Computed values

PBEsol on r2SCAN geometries run on tantalum nitride (TaN) [#189], substitutional Al impurity at the Ta site, the lowest of the inequivalent sites (remark: not checked against measurements; may not be converged with the cell's size) finished: solution energy (against bulk Al and bulk Ta) = 1.36 eV